crystal  method  work of separation [J/m²]  shortest distance across [Å]  interface dipole [eV]
KNdTe₂ (101̄4) [R3̄m]/BaSnO₃ (100) [Pm3̄m] stack  r2SCAN+rVV10  1.03  2.37  0.438
Mg₄Ta₂O₉ (0001) [P3̄c1]/InSb (111)A [F4̄3m] stack  r2SCAN+rVV10  0.619  2.50  -1.11